Simulation summary

orthorhombic SiGe in Imm2 by PET-MAD-S 1.6 (machine-learned potential) -> atomic volume 21.4 Å³/atom